First-principles data

An ordered monolayer of the phosphonic acid C10H6F17O3P (R-PO(OH)2 → RPO3H* + H*, R = 1H,1H,2H,2H-perfluorodecyl, H* on a surface anion) on clean (100) facet of MgO was studied in rev-vdW-DF2 (remark: not checked against measurements; a small difference, which magnifies errors), where its ΔE per added molecule (2.84 → 3.25 molecules/nm², ΔE < 0 favorable) equals -4.9 eV.
Within rev-vdW-DF2, an ordered monolayer of the phosphonic acid C6H6F9O3P (R-PO(OH)2 → RPO3H* + H*, R = 1H,1H,2H,2H-perfluorohexyl, H* on a surface anion) on bare rutile SnO2(110) (remark: not checked against measurements; sensitive to the slab's thickness; a small difference, which magnifies errors; at one density or more, a proton has passed between the heads, so the equation gives their average form; at one density or more, protons moved, so the layer isn't quite the equation's product) is found to have a ΔE per added molecule (2.33 → 3.11 molecules/nm², ΔE < 0 favorable) of -1.9 eV.
An ordered monolayer of the phosphonic acid C12H11O3P (R-PO(OH)2 → RPO3H* + H*, R = biphenyl-4-yl, H* on a surface anion) on uncoated wurtzite-phase ZnO (10-10) was studied in rev-vdW-DF2 (remark: not checked against measurements; a small difference, which magnifies errors; at one density or more, protons moved, so the layer isn't quite the equation's product), where its ΔE per added molecule (2.39 → 2.98 molecules/nm², ΔE < 0 favorable) equals -3.8 eV and its ΔE per added molecule (2.98 → 3.98 molecules/nm², ΔE < 0 favorable) equals -2.9 eV.
An ordered monolayer of the sulfonic acid C4H10O3S (R-SO3H → RSO3* + ½ H2, R = butyl) on bare Ta(110) was studied in r²SCAN+rVV10 on rev-vdW-DF2 geometries (remark: not checked against measurements; a small difference, which magnifies errors), where its ΔE per added molecule (3.72 → 4.35 molecules/nm², ΔE < 0 favorable) equals -2.7 eV and its ΔE per added molecule (4.35 → 5.21 molecules/nm², ΔE < 0 favorable) equals -2.6 eV.
An ordered monolayer of the thiol C18H38S (R-SH → RS* + ½ H2, R = octadecyl) on bare NiAl(110) was studied in optB88-vdW on rev-vdW-DF2 geometries (remark: not checked against measurements; a small difference, which magnifies errors), where its ΔE per added molecule (3.46 → 4.33 molecules/nm², ΔE < 0 favorable) equals -3.0 eV.
Within rev-vdW-DF2, an ordered monolayer of the phosphonic acid C11H26NO3P (R-PO(OH)2 → RPO3H* + ½ H2, R = 11-aminoundecyl) on pristine (111) facet of Ni (remark: not checked against measurements; a small difference, which magnifies errors) is found to have a ΔE per added molecule (3.21 → 3.85 molecules/nm², ΔE < 0 favorable) of -2.0 eV and a ΔE per added molecule (3.85 → 4.81 molecules/nm², ΔE < 0 favorable) of -2.8 eV.
An ordered monolayer of the phosphonic acid C11H25O3P (R-PO(OH)2 → RPO3H* + ½ H2, R = undecyl) on pristine (111) facet of Ir was studied in rev-vdW-DF2 (remark: not checked against measurements; a thicker slab probably binds a little more strongly; a small difference, which magnifies errors), where its ΔE per added molecule (3.93 → 4.49 molecules/nm², ΔE < 0 favorable) equals -2.1 eV and its ΔE per added molecule (4.49 → 5.24 molecules/nm², ΔE < 0 favorable) equals -1.4 eV.
Within rev-vdW-DF2, an ordered monolayer of the phosphonic acid C8H19O3P (R-PO(OH)2 → RPO3H* + ½ H2, R = octyl) on bare WC(0001), ending in W (remark: not checked against measurements; a small difference, which magnifies errors) is found to have a ΔE per added molecule (3.42 → 3.90 molecules/nm², ΔE < 0 favorable) of -4.1 eV and a ΔE per added molecule (3.90 → 4.55 molecules/nm², ΔE < 0 favorable) of -4.8 eV.
An ordered monolayer of the carboxylic acid C8H8O2 (R-COOH → RCOO* + H*, R = benzyl, H* on a surface anion) on clean (111) facet of Cu₂O was studied in BEEF-vdW on rev-vdW-DF2 geometries (remark: not checked against measurements; a non-stoichiometric surface may be more stable; a small difference, which magnifies errors; at one density or more, not every molecule is bonded to the surface; at one density or more, protons moved, so the layer isn't quite the equation's product; at one density or more, includes a rearrangement of the surface), where its ΔE per added molecule (3.23 → 4.84 molecules/nm², ΔE < 0 favorable) equals -0.4 eV.
An ordered monolayer of the carboxylic acid C7H5F9O2 (R-COOH → RCOO* + H*, R = 1H,1H,2H,2H-perfluorohexyl, H* on a surface anion) on bare anatase TiO2(101) was studied in r²SCAN+rVV10 on rev-vdW-DF2 geometries (remark: not checked against measurements; a small difference, which magnifies errors), where its ΔE per added molecule (2.07 → 2.58 molecules/nm², ΔE < 0 favorable) equals -2.2 eV and its ΔE per added molecule (2.58 → 3.45 molecules/nm², ΔE < 0 favorable) equals -1.6 eV.
Within r²SCAN+rVV10 on rev-vdW-DF2 geometries, an ordered monolayer of the carboxylic acid C12H25NO2 (R-COOH → RCOO* + ½ H2, R = 11-aminoundecyl) on clean (110) facet of RuAl (remark: not checked against measurements; r2SCAN+rVV10's magnetism here may be an artefact; a small difference, which magnifies errors) is found to have a ΔE per added molecule (3.19 → 3.99 molecules/nm², ΔE < 0 favorable) of -2.6 eV and a ΔE per added molecule (3.99 → 5.32 molecules/nm², ΔE < 0 favorable) of -2.7 eV.
Within rev-vdW-DF2, an ordered monolayer of the carboxylic acid C12H25NO2 (R-COOH → RCOO* + H*, R = 11-aminoundecyl, H* on a surface anion) on bare m-WO₃(001) surface (remark: not checked against measurements; a small difference, which magnifies errors; at one density or more, protons moved, so the layer isn't quite the equation's product) is found to have a ΔE per added molecule (1.84 → 3.69 molecules/nm², ΔE < 0 favorable) of -2.3 eV.
An ordered monolayer of the phosphonic acid C12H11O3P (R-PO(OH)2 → RPO3H* + ½ H2, R = biphenyl-4-yl) on pristine (111) facet of Pt was studied in rev-vdW-DF2 (remark: not checked against measurements; a small difference, which magnifies errors), where its ΔE per added molecule (3.75 → 4.28 molecules/nm², ΔE < 0 favorable) equals -1.4 eV.
An ordered monolayer of the aminosilane C10H16F9NSi (O-H* + R-SiMe2(NMe2) → O-SiMe2R* + HNMe2, R = 1H,1H,2H,2H-perfluorohexyl) on hydroxyl-terminated α-Al₂O₃(0001) (bridging OH, 15.3 nm⁻²) was studied in BEEF-vdW on rev-vdW-DF2 geometries (remark: not checked against measurements; a small difference, which magnifies errors), where its ΔE per added molecule (2.04 → 2.56 molecules/nm², ΔE < 0 favorable) equals -0.1 eV and its ΔE per added molecule (2.56 → 3.41 molecules/nm², ΔE < 0 favorable) equals 5.7 eV.
Within r²SCAN+rVV10 on rev-vdW-DF2 geometries, an ordered monolayer of the carboxylic acid C3H6O2 (R-COOH → RCOO* + ½ H2, R = ethyl) on bare Au(111) (remark: not checked against measurements; without the herringbone reconstruction; a small difference, which magnifies errors) is found to have a ΔE per added molecule (3.92 → 4.58 molecules/nm², ΔE < 0 favorable) of -0.3 eV and a ΔE per added molecule (4.58 → 5.49 molecules/nm², ΔE < 0 favorable) of -0.1 eV.
An ordered monolayer of the alcohol C4H10O (R-OH → RO* + ½ H2, R = butyl) on pristine (111) facet of Ag was studied in optB88-vdW on rev-vdW-DF2 geometries (remark: not checked against measurements; a small difference, which magnifies errors), where its ΔE per added molecule (3.97 → 4.63 molecules/nm², ΔE < 0 favorable) equals -0.4 eV and its ΔE per added molecule (4.63 → 5.56 molecules/nm², ΔE < 0 favorable) equals 0.0 eV.
Within r²SCAN+rVV10 on rev-vdW-DF2 geometries, an ordered monolayer of the sulfonic acid C18H38O3S (R-SO3H → RSO3* + H*, R = octadecyl, H* on a surface anion) on bare rutile GeO2(110) (remark: not checked against measurements; sensitive to the slab's thickness; a small difference, which magnifies errors) is found to have a ΔE per added molecule (2.80 → 3.74 molecules/nm², ΔE < 0 favorable) of -2.7 eV.
Within rev-vdW-DF2, an ordered monolayer of the phosphonic acid C12H27O3P (R-PO(OH)2 → RPO3H* + H*, R = dodecyl, H* on a surface anion) on clean (10-10) facet of GaN (remark: not checked against measurements; a small difference, which magnifies errors; at one density or more, protons moved, so the layer isn't quite the equation's product) is found to have a ΔE per added molecule (2.43 → 3.04 molecules/nm², ΔE < 0 favorable) of -6.3 eV and a ΔE per added molecule (3.04 → 4.06 molecules/nm², ΔE < 0 favorable) of -2.7 eV.
Within BEEF-vdW on rev-vdW-DF2 geometries, an ordered monolayer of the carboxylic acid C3H6O2 (R-COOH → RCOO* + ½ H2, R = ethyl) on pristine (110) facet of W (remark: not checked against measurements; a small difference, which magnifies errors; at one density or more, a carboxylate has bent over, and binds through its carbon too) is found to have a ΔE per added molecule (3.54 → 4.04 molecules/nm², ΔE < 0 favorable) of -2.9 eV.
Within rev-vdW-DF2, an ordered monolayer of the sulfonic acid C4H10O3S (R-SO3H → RSO3* + H*, R = butyl, H* on a surface anion) on bare β-Ga2O3(010) (remark: not checked against measurements; the uncoated surface has a lower, rebuilt form; a small difference, which magnifies errors) is found to have a ΔE per added molecule (1.46 → 2.91 molecules/nm², ΔE < 0 favorable) of -2.7 eV and a ΔE per added molecule (2.91 → 4.37 molecules/nm², ΔE < 0 favorable) of -2.4 eV.
Within rev-vdW-DF2, an ordered monolayer of the alcohol C8H18O (R-OH → RO* + H*, R = octyl, H* on a surface anion) on bare monoclinic ZrO2(001) (remark: not checked against measurements; the surface may rebuild to a lower form; a small difference, which magnifies errors) is found to have a ΔE per added molecule (2.48 → 3.73 molecules/nm², ΔE < 0 favorable) of -2.5 eV.
Within rev-vdW-DF2, an ordered monolayer of the amine C10H6F17N (R-NH2 → RNH2*, R = 1H,1H,2H,2H-perfluorodecyl) on bare Ru(0001) (remark: not checked against measurements; a small difference, which magnifies errors) is found to have a ΔE per added molecule (2.27 → 2.65 molecules/nm², ΔE < 0 favorable) of -2.1 eV and a ΔE per added molecule (2.65 → 3.17 molecules/nm², ΔE < 0 favorable) of -1.4 eV.
An ordered monolayer of the silanetriol C11H26O3Si (O-H* + R-Si(OH)3 → O-Si(OH)2R* + H2O, R = undecyl) on (0001) face of 4H-SiC fully covered with OH, one on each surface Si atom was studied in BEEF-vdW on rev-vdW-DF2 geometries (remark: not checked against measurements; on the hexagonally stacked one of this polytype's two terraces; the silanes aren't cross-linked; a small difference, which magnifies errors), where its ΔE per added molecule (3.49 → 4.07 molecules/nm², ΔE < 0 favorable) equals 0.1 eV and its ΔE per added molecule (4.07 → 4.88 molecules/nm², ΔE < 0 favorable) equals 4.2 eV.
An ordered monolayer of the thiol C6H6S (R-SH → RS* + ½ H2, R = phenyl) on pristine (110) facet of Mo was studied in BEEF-vdW on rev-vdW-DF2 geometries (remark: not checked against measurements; a small difference, which magnifies errors; at one density or more, a ring has leant over, and binds through its carbons), where its ΔE per added molecule (3.58 → 4.09 molecules/nm², ΔE < 0 favorable) equals -0.6 eV and its ΔE per added molecule (4.09 → 4.77 molecules/nm², ΔE < 0 favorable) equals -3.8 eV.
An ordered monolayer of the phosphonic acid C2H7O3P (R-PO(OH)2 → RPO3H* + H*, R = ethyl, H* on a surface anion) on clean (10-10) facet of AlN was studied in r²SCAN+rVV10 on rev-vdW-DF2 geometries (remark: not checked against measurements; a small difference, which magnifies errors; at one density or more, protons moved, so the layer isn't quite the equation's product), where its ΔE per added molecule (2.59 → 3.24 molecules/nm², ΔE < 0 favorable) equals -7.7 eV.
An ordered monolayer of the phosphonic acid C4H11O3P (R-PO(OH)2 → RPO3H* + ½ H2, R = butyl) on pristine (111) facet of Al was studied in BEEF-vdW on rev-vdW-DF2 geometries (remark: not checked against measurements; a thicker slab binds a little more weakly; a small difference, which magnifies errors), where its ΔE per added molecule (3.63 → 4.15 molecules/nm², ΔE < 0 favorable) equals -2.8 eV and its ΔE per added molecule (4.15 → 4.84 molecules/nm², ΔE < 0 favorable) equals -1.0 eV.
An ordered monolayer of the thiol C18H38S (R-SH → RS* + H*, R = octadecyl, H* on a surface anion) on bare tetragonal SrTiO3(001), SrO-ended was studied in BEEF-vdW on rev-vdW-DF2 geometries (remark: not checked against measurements; a small difference, which magnifies errors; at one density or more, protons moved, so the layer isn't quite the equation's product), where its ΔE per added molecule (3.30 → 4.95 molecules/nm², ΔE < 0 favorable) equals -1.6 eV.
Within BEEF-vdW on rev-vdW-DF2 geometries, an ordered monolayer of the amine C10H6F17N (R-NH2 → RNH2*, R = 1H,1H,2H,2H-perfluorodecyl) on bare hexagonal La₂O₃(0001) (remark: not checked against measurements; a small difference, which magnifies errors) is found to have a ΔE per added molecule (2.49 → 2.99 molecules/nm², ΔE < 0 favorable) of -2.1 eV and a ΔE per added molecule (2.99 → 3.74 molecules/nm², ΔE < 0 favorable) of -1.2 eV.
Within r²SCAN+rVV10 on rev-vdW-DF2 geometries, an ordered monolayer of the carboxylic acid C5H10O2 (R-COOH → RCOO* + H*, R = butyl, H* on a surface anion) on clean (110) facet of RuO₂ (remark: not checked against measurements; r2SCAN+rVV10's magnetism here may be an artefact; a small difference, which magnifies errors; at one density or more, without spin, though the layer may be magnetic) is found to have a ΔE per added molecule (2.55 → 3.40 molecules/nm², ΔE < 0 favorable) of -1.5 eV.
An ordered monolayer of the alcohol C4H10O (R-OH → RO* + ½ H2, R = butyl) on bare Rh(111) was studied in BEEF-vdW on rev-vdW-DF2 geometries (remark: not checked against measurements; a small difference, which magnifies errors), where its ΔE per added molecule (4.02 → 4.60 molecules/nm², ΔE < 0 favorable) equals 0.4 eV and its ΔE per added molecule (4.60 → 5.36 molecules/nm², ΔE < 0 favorable) equals 0.6 eV.
Within rev-vdW-DF2, an ordered monolayer of the amine C6H7N (R-NH2 → RNH2*, R = phenyl) on pristine (110) facet of Cu (remark: not checked against measurements; a thicker slab binds a little more weakly; a small difference, which magnifies errors) is found to have a ΔE per added molecule (3.19 → 3.72 molecules/nm², ΔE < 0 favorable) of -0.9 eV and a ΔE per added molecule (3.72 → 4.46 molecules/nm², ΔE < 0 favorable) of -0.6 eV.
An ordered monolayer of the thiol C8H18S (R-SH → RS* + ½ H2, R = octyl) on clean (100) facet of ZrN was studied in r²SCAN+rVV10 on rev-vdW-DF2 geometries (remark: not checked against measurements; a small difference, which magnifies errors), where its ΔE per added molecule (3.18 → 3.82 molecules/nm², ΔE < 0 favorable) equals -3.0 eV and its ΔE per added molecule (3.82 → 4.77 molecules/nm², ΔE < 0 favorable) equals -2.4 eV.